r2SCAN+rVV10 run on Mo1 O5 W1 (No. 4) finished: density = 7.40 g/cm³, energy above competing phases = 20 meV/atom, cohesive energy = 6.33 eV/atom, states at Fermi level = 0.11 per eV per atom
r2SCAN meta-GGA run on SrCaFeNbO6 (Cc) finished: bulk modulus = 154 GPa
r2SCAN+rVV10 run on Ga1 Mo1 Sb1 Se5 (No. 14) finished: formation energy = -0.56 eV/atom
HSE06 hybrid DFT run on Ac1 Al4 La3 O12 (No. 65) finished: theoretical band gap = 5.08 eV
r2SCAN meta-GGA run on W5Si2 (P4/nmm) finished: volume = 14.8 Å³/atom
r2SCAN+rVV10 run on In1 Re1 S3 (No. 2) finished: density = 6.06 g/cm³, energy above competing phases = 23 meV/atom, cohesive energy = 4.64 eV/atom
r2SCAN+rVV10 run on YBiO (I4/mmm) finished: density = 8.06 g/cm³, energy above competing phases = 253 meV/atom, cohesive energy = 5.48 eV/atom, states at Fermi level = 0.31 per eV per atom
r2SCAN+U run on Fe1 Mn1 O3 (No. 12) finished: formation energy = -1.80 eV/atom